Calculated properties

Q: What does PBEsol give for a neutral native Zn interstitial in CaPt2ZnSi (P4/nmm) (30-atom cell, μi = μi(pure element))?
A: The formation energy is 1.73 eV.